Simulation summary

At the optB88-vdW level, MgScZr2N (P4/mmm) (same cell size and shape as MgScTi2N) shows a calculated band gap of 0.0 eV.
According to HSE06+D3(BJ), InGaS3 (P21/m) has a conduction-band effective mass of 0.41 m₀.
According to hybrid DFT (HSE06), Mg3Y6Al2In (Immm) has a density of states N(E) averaged over approximately E_F ± 0.4 eV of 0.467 states/eV per atom.
According to PET-OMat-S (machine-learned potential), Tl2In3P3S3 (Pm) has a polycrystalline transverse sound velocity of 1.786 km s⁻¹ and a Debye temperature Θ_D from the average sound velocity of 193.9 K.
At the DFT (PBEsol) level, MgPO3 (R-3) shows a min. optical phonon freq. at Γ (imag. as negative) of -257.9 cm-1, an ε_∞ (isotropic average) of 5.084, a n_avg (long-wavelength limit, mean over directions) of 2.255 and an optical birefringence (extraordinary minus ordinary) of -0.079.
According to r²SCAN+SOC, TaNbV3 (Cm) has a density of states N(E) averaged over approximately E_F ± 0.2 eV of 1.457 states/eV per atom.
According to MACE-MPA-0 (machine-learned potential), YLuNb2O8 (Cm) has a K_0 of 129 GPa.
According to rVV10, InGeCrF6 (P3) has an elastic constant C44 of 14.33 GPa, a maximum atom-resolved spin moment of 2.473 Bohr magnetons and a Poisson's ratio (Voigt–Reuss–Hill average) of 0.261.
According to rev-vdW-DF2, Hf4GeC2S (P-6m2) has an E_form of -1.2 eV per atom.
At the DFT (r2SCAN) level, AgCuAl2 (Pmm2) shows a V/N of 15 Å3/atom.
At the PET-MAD-S 1.6 (machine-learned potential) level, Hf2N2S (P-3m1) (+2.25% uniaxial strain along [0001]) shows a V/N of 14 Å3/atom.
According to hybrid DFT (HSE06), NiCd (Pnma) has a density of states N(E) averaged over approximately E_F ± 0.2 eV of 0.416 states/eV per atom.
According to hybrid DFT (HSE06), InGa5As3Sb3 (P3m1) (+2.4% biaxial strain in the (0001) plane) has a calculated band gap of 0.2 eV.
At the hybrid DFT (HSE06) level, Mg2LaAs2 (P-3m1) shows a density of states N(E) averaged over approximately E_F ± 0.2 eV of 0.302 states/eV per atom, an arithmetic mean of the Voigt and Reuss shear moduli of 40.69 GPa, a modulus of elasticity (Hill average) of 101.3 GPa, an elastic constant C11 of 115.1 GPa, an elastic constant C12 of 40.29 GPa and an elastic constant C13 of 44.19 GPa.
According to optB88-vdW, LiSn2I5 (C2) has a conduction-band effective mass of 0.25 m₀.
According to DFT (r2SCAN), YCu2Zn3 (P6/mmm) has an E_form of -0.3 eV per atom.
At the GFN1-xTB (tight binding) level, Ga4NP2As (Cm) shows a V/N of 20 Å3/atom.
At the PBEsol+DMFT level, SrTiSb (I4/mmm) (+0.5% (110) biaxial strain) shows a long-time d-shell moment in the paramagnet (maximum over sites) of 0.912 Bohr magnetons, an instantaneous d-shell moment (maximum over sites) of 1.867 Bohr magnetons and a quasi-particle mass in units of the bare band mass of 1.889.
Experiment gives LaNi2 (phase not stated) a formation enthalpy of -59.9 kJ/mol, or -0.207 eV/atom. According to hybrid DFT (HSE06), cubic Laves phase LaNi2 has an E_form of -0.2 eV per atom.
At the hybrid DFT (HSE06) level, CaSrAu4 (C2/m) shows a calculated band gap of 0.0 eV.
According to hybrid DFT (HSE06), Mg7Se2Te5 (R3m) has a conduction-band effective mass of 0.23 m₀.
At the r²SCAN+D3(BJ) level, Ti2TaS5Se (P3m1) (under an applied pressure of 1.5 GPa) shows a min. optical phonon freq. at Γ (imag. as negative) of 32.54 cm-1.
According to HSE03, Ta3NbAs4Se4 (Pm) has a density of states N(E) averaged over approximately E_F ± 0.4 eV of 0.419 states/eV per atom.
According to mTASK, CuO (P3m1) has a density of states N(E) averaged over approximately E_F ± 0.2 eV of 1.101 states/eV per atom.